When Zn substituting for Mn (Zn_Mn) in InMnV₆ in Pm-3 (substitution level 1/4) is calculated with r2SCAN meta-GGA, the density of states within about 0.4 eV of the Fermi energy is 1.027 states/eV per atom.

We ran SCAN+rVV10 on Si substituting for Ga in PdGaO2 in P63/mmc (12.5% Si) and found that its density of states within about 0.4 eV of the Fermi energy is 0.192 states/eV per atom.

We ran rev-vdW-DF2 on Sc₅Si₃ in I4/mcm and found that its density of states within about 0.4 eV of the Fermi energy is 1.018 states/eV per atom.

We ran HSE06 hybrid DFT on In₂Mg₅Zn in C2/m and found that its density of states within about 0.4 eV of the Fermi energy is 0.337 states/eV per atom.

We ran DFT (PBEsol) on Cd substituting for Al (Cd_Al) in 211 MAX phase AlCV₂ (substitution level 1/8) and found that its density of states within about 0.4 eV of the Fermi energy is 0.560 states/eV per atom.

When CoNiAs in Pnma is calculated with DFT-LDA, the density of states within about 0.4 eV of the Fermi energy is 0.664 states/eV per atom.

When Ni₈Ta₅ in R-3m is calculated with HSE06 hybrid DFT, the density of states within about 0.4 eV of the Fermi energy is 0.581 states/eV per atom.

We ran r2SCAN+SOC on a neutral In interstitial (Inᵢ) in Hf₄InTe₈ in R-3m (supercell of 26 atoms) and found that its density of states within about 0.4 eV of the Fermi energy is 0.415 states/eV per atom.

We ran r2SCAN meta-GGA on Zn substituting for In (Zn_In) (site 2 of 2) in In₃N₂Sc₉ in P-3m1 (substitution level 1/6) and found that its density of states within about 0.4 eV of the Fermi energy is 0.764 states/eV per atom.

We ran GAM on Ca₃PtSr in Pm-3m and found that its density of states within about 0.4 eV of the Fermi energy is 0.665 states/eV per atom.

We ran r2SCAN meta-GGA on Al substituting for Ga (Al_Ga) (12-fold site) in Ga₅PtU in P4/mmm (Al doping level: 20%) (remark: not the ground state; doubtful: the cell isn't fully relaxed) and found that its density of states within about 0.4 eV of the Fermi energy is 0.668 states/eV per atom, its spin polarization ratio near the Fermi energy is 40.79 %, its total spin moment per cell is 2.093 μB and its maximum local spin moment is 2.011 μB.

When Cd substituting for Al (Cd_Al) (site 1 of 3) in Al₆CuPt in Pmmm (substitution level 1/24) is calculated with optB88-vdW, the density of states within about 0.4 eV of the Fermi energy is 0.372 states/eV per atom.

We ran HSE06 hybrid DFT on neutral antisite Y on the Cu sublattice (Y_Cu) in CuOY₃ in Cmcm (supercell of 30 atoms) and found that its density of states within about 0.4 eV of the Fermi energy is 0.601 states/eV per atom.

When CNO₂Sc₄ in I4/mmm is calculated with r2SCAN-L, the density of states within about 0.4 eV of the Fermi energy is 0.199 states/eV per atom.

We ran PBEsol+SOC on Bi₃Pu₄Sb in Pm-3m and found that its density of states within about 0.4 eV of the Fermi energy is 2.765 states/eV per atom, its maximum local spin moment is 4.703 μB, its largest magnitude of the atomic orbital moment μL is 2.988 μB and its PuBi–PuSb mixing energy (Fm-3m endmembers as reference) is 5.019 meV atom⁻¹.

We ran vdW-DF2 on Sn substituting for Bi (Sn_Bi) in BiGaNi₅ in P4/mmm (substitution level 1/4) and found that its density of states within about 0.4 eV of the Fermi energy is 0.737 states/eV per atom.